Calculated properties

At the r2SCAN level, a neutral Mo vacancy (site 3 of 3) in Mo3SnS6Se2 (P3m1) (36-atom cell, from the pure elements) (remark: doubtful: it includes the strain energy of another functional's geometry) shows a formation energy E_f of 5.77 eV. According to PBEsol, the V(Y) (q = 0) defect in orthorhombic YRh2NiSi2 (#74) (36-atom cell, from the pure elements) has a formation energy E_f of 3.83 eV.